| compound | space group | functional | remark | E_form [eV atom⁻¹] |
|---|---|---|---|---|
| HfO6Pb2Zr | P4mm, tetragonal | DFT (LDA) | doubtful: it includes the strain energy of another functional's geometry | -2.92 |
| HgPb2SnTe4 | I4/mmm, tetragonal | DFT-PBEsol | - | -0.25 |
| AuCs2I6In | P4/mmm, tetragonal | DFT-r2SCAN | - | -1.10 |
| cubic perovskite BaRuO3 | Pm-3m | DFT-PBEsol | doubtful | -1.85 |
| AsBr3Ca2P2Si2 | Cm, monoclinic | MACE-MPA-0 (machine-learned potential) | - | -0.73 |
| BaCaZr2O6 | Fm-3m | DFT-r2SCAN | - | -3.49 |
| Cl2Li5PS4 | Amm2, orthorhombic | DFT-PBE | - | -1.24 |
| MoN3Nb2 | P-3m1, trigonal | DFT-PBEsol | - | -0.88 |